Simulation summary

alpha-zirconium | DFT (PBE) | density of states within about 0.2 eV of the Fermi energy: 1.020 states/eV per atom
ordered AlP0.5Sb0.5 [P-4m2], -1.2% axial strain in the [110] direction | PBEsol+D3(BJ) | energy relative to the unstrained structure: 0.722 meV/atom | uniaxial stress (+ tensile, − compressive): -0.765 GPa